Computed values

formula & case & theory & remark & lower-bound Δlog₁₀(uptake rate) at 400 °C (H-terminated SiGe minus SiO2) & lower-bound Δlog₁₀(uptake rate) at 500 °C (H-terminated SiGe minus SiO2) & lower-bound Δlog₁₀(uptake rate) at 600 °C (H-terminated SiGe minus SiO2) & upper bound on log10 of the uptake rate ratio of H-terminated SiGe to SiO2 at 400 °C & upper bound on log10 of the uptake rate ratio of H-terminated SiGe to SiO2 at 500 °C & upper bound on log10 of the uptake rate ratio of H-terminated SiGe to SiO2 at 600 °C \\
\hline
Si0.5Ge0.5(100)-(2×1), with one H on each dimer atom versus amorphous SiO2 with 4.1 OH per nm² & initial uptake of PH3 with no inhibitor, at 10 Pa precursor & transition-state theory on optB88-vdW//r²SCAN+rVV10 (no better than guessing on published processes) & r2SCAN+rVV10 missed its lab check on sticking probabilities; first steps on ideal surfaces, not a film's selectivity; one patch of a glass that a learned potential made; the limits are for a further step that takes 1 s or no time; the slab has a lower form; this approach missed its lab check on selectivity & 3.5 & 1.5 & 1.0 & 7.4 & 7.1 & 6.3 \\